Q: What does HSE06 ΔSCF on r2SCAN+rVV10 geometries give for a C atom (in C4H10Ga; bonded to 2 H, C and Ga; one of 2 alike) of the adsorbed product of the step O-H* + GaEt3 → O-GaEt2* + C2H6 on hydroxylated wurtzite ZnO(0001), with 5.6 bridging OH per nm² (coverage 0.92 per nm²) (remark: its lab check passed, but had no case like this; the slab has an unscreened polarization field; the slab's own field lowers the top's lines by roughly 0.2 eV against the substrate's; the product may have lower forms)?
A: The core-level C 1s binding energy (from the vacuum level of the adsorbate-free surface, calibrated to one measured line) is 287.10 eV.

Task: estimate the r²SCAN result for a Zn atom (bonded to 4 O; 2.89 Å from the defect) at interstitial H (charge -1; as a hydroxyl; nearest metals Zn at 2.4 Å, Zn at 2.5 Å, In at 2.7 Å, Zn at 2.9 Å and Zn at 3.3 Å) in amorphous InGaZnO_x (In/Ga/Zn molar ratio 5/1/6) (remark: such values missed their lab check; a learned potential made the glass; it may ionize in a larger cell; metals trap two of the electrons, and in HSE06 such forms are almost never as stable as charge +1).
Answer: quadrupole coupling C_Q of ⁶⁷Zn 10.5 MHz and field-gradient asymmetry η 0.87

Task: estimate the rev-vdW-DF2 result for Rh(cyclo-CCHCHCHCH)(CH2CHCHCH2)* → Rh(CH2CHCHCH2)* + cyclo-CCHCHCHCH* on Rh(111) (remark: this method missed its lab check; the top lies below the separated reactants or products).
Answer: activation barrier from the adsorbed reactant 0.92 eV

Q: What does transition-state theory on rev-vdW-DF2//r2SCAN+rVV10 give for the reaction Mo(cht)(CO)3 → C10H7MoO3* + H* (by C-H scission; Mo(cht)(CO)3 = tricarbonyl(cycloheptatriene)molybdenum) on clean platinum (111) surface (in-plane cell area 1.07 nm², pressure of the gas 10 Pa) (remark: this method missed its lab check on sticking probabilities; a lower, reacted state exists; crowded by its periodic images; its electronic state is in doubt)?
A: The log10 of the reverse rate constant in s⁻¹ (250 °C) is 7.3 and the log10 of the reaction probability per collision (250 °C) is 0.0.

Q: What does r2SCAN+rVV10 give for (001)-oriented polar orthorhombic Hf0.5Zr0.5O2 (space group Pca2_1) between short-circuited tantalum-terminated TaN(111) electrodes (8 cation planes thick, ordered alloy, rock-salt TaN strained to fit the film, abrupt single-domain model, polarization counted from cubic fluorite, polarized from bottom to top, with one O vacancy in the outermost layer at the bottom interface, one per 79 Å², neutral cell) (remark: not checked against measurements; an electrode reconstructed; includes a change in the film far from the defect; includes the electrode's rearranging)?
A: The vacancy formation energy (relative to O2 at 0 K, uncorrected) is 5.10 eV.

Q: What does LAK on r2SCAN geometries give for In2O3 (Ia-3) with Mo on 6.25% of the In sites (1.9×10²¹ cm⁻³) (periodic array of neutral dopants, site beside 6 O, at the undoped r2SCAN lattice, site symmetry -3, no spin-orbit coupling) (remark: not checked against measurements; another form is close in energy, and other methods may prefer it; dopant states pin the Fermi level, so the carrier count is an estimate)?
A: The shift on doping of the lowest level into which the conduction band edge splits (majority spin) is 0.070 eV, the spectral weight of the lowest level into which the conduction band edge splits (majority spin) is 77 %, the shift on doping of the second-lowest level into which the conduction band edge splits (majority spin) is 0.451 eV and the spectral weight of the second-lowest level into which the conduction band edge splits (majority spin) is 20 %.

Task: estimate the transition-state theory on rev-vdW-DF2//r2SCAN+rVV10 result for the etch step (*N)2(*NH)SiF + CH3F(g) → (*N)2SiF2 + *NH(CH3) (CH3F breaking the Si-N back bond (to *NH)) on F/NH-terminated β-Si3N4(0001) (6.0 F/nm², 6.0 NH/nm²) (1.50 nm² slab model) (remark: r2SCAN+rVV10 missed its lab check on barriers; a lower path may exist).
Answer: log10 of the rate of crossing the barrier in s⁻¹ (from the gas at 1 Torr, per free site, 25 °C) -53.2, log10 of the rate of crossing the barrier in s⁻¹ (from the gas at 1 Torr, per free site, 250 °C) -29.8, log10 of the rate of crossing the barrier in s⁻¹ (from the gas at 1 Torr, per free site, 600 °C) -17.1, log10 of the rate constant of crossing the barrier in s⁻¹ (from the adsorbed state, 25 °C) -48.2, log10 of the rate constant of crossing the barrier in s⁻¹ (from the adsorbed state, 250 °C) -22.9 and log10 of the rate constant of crossing the barrier in s⁻¹ (from the adsorbed state, 600 °C) -9.4

Task: estimate the PBEsol + Landauer transport result for the fcc Rh(111) / 4 atomic planes of fcc Ir(111) / fcc Rh(111) junction (bottom to top, strain up to 0.8%, close-packed rows parallel, leads aligned) (remark: the same calculation in r2SCAN missed its lab check on sharp joins of pure metals; an idealized interface; a lower structure may exist).
Answer: specific resistance 0.0754 fΩ m², mean electron reflection probability 14.2 % and Landauer conductance per area 1.877 ×10¹⁵ S/m²